First-principles data

Within r2SCAN, Sc$_4$Co$_2$NiGa (R-3m) is found to have an imaginary part of the dielectric constant due to interband transitions at 0.5 eV of 48, an imaginary part of the dielectric constant due to interband transitions at 0.75 eV of 45, an imaginary part of the dielectric constant due to interband transitions at 1 eV of 28, an imaginary part of the dielectric constant due to interband transitions at 1.25 eV of 21, an imaginary part of the dielectric constant due to interband transitions at 1.5 eV of 17 and an imaginary part of the dielectric constant due to interband transitions at 2 eV of 15. Pd$_6$Te (R-3m) was studied in r2SCAN, where its imaginary part of the dielectric constant due to interband transitions at 0.5 eV equals 77, its imaginary part of the dielectric constant due to interband transitions at 0.75 eV equals 44, its imaginary part of the dielectric constant due to interband transitions at 1 eV equals 34, its imaginary part of the dielectric constant due to interband transitions at 1.25 eV equals 29, its imaginary part of the dielectric constant due to interband transitions at 1.5 eV equals 25 and its imaginary part of the dielectric constant due to interband transitions at 2 eV equals 18. Within r2SCAN, Ca$_3$Pd$_3$Cu$_2$ (Cmcm) is found to have an imaginary part of the dielectric constant due to interband transitions at 3 eV of 8.1 and an imaginary part of the dielectric constant due to interband transitions at 5 eV of 4.4. LaMgNi4 (F-43m) was studied in r2SCAN, where its imaginary part of the dielectric constant due to interband transitions at 3 eV equals 11 and its imaginary part of the dielectric constant due to interband transitions at 5 eV equals 10. Within r2SCAN, Ni$_4$GaSi (Pmc2$_1$) is found to have an imaginary part of the dielectric constant due to interband transitions at 0.5 eV of 61, an imaginary part of the dielectric constant due to interband transitions at 0.75 eV of 79, an imaginary part of the dielectric constant due to interband transitions at 1 eV of 55, an imaginary part of the dielectric constant due to interband transitions at 1.25 eV of 33, an imaginary part of the dielectric constant due to interband transitions at 1.5 eV of 25 and an imaginary part of the dielectric constant due to interband transitions at 2 eV of 16. Within r2SCAN, SrCoAl$_2$ (Cmcm) is found to have an imaginary part of the dielectric constant due to interband transitions at 3 eV of 9.9 and an imaginary part of the dielectric constant due to interband transitions at 5 eV of 5.5. Within r2SCAN, ScHf$_2$CuAu$_2$Zn$_3$ (Amm2) is found to have an imaginary part of the dielectric constant due to interband transitions at 0.5 eV of 39, an imaginary part of the dielectric constant due to interband transitions at 0.75 eV of 38, an imaginary part of the dielectric constant due to interband transitions at 1 eV of 29, an imaginary part of the dielectric constant due to interband transitions at 1.25 eV of 28, an imaginary part of the dielectric constant due to interband transitions at 1.5 eV of 30 and an imaginary part of the dielectric constant due to interband transitions at 2 eV of 24. Within r²SCAN+rVV10, Sr$_3$Au$_2$As$_4$ (C2/m) is found to have an imaginary part of the dielectric constant due to interband transitions at 3 eV of 11 and an imaginary part of the dielectric constant due to interband transitions at 5 eV of 5.8.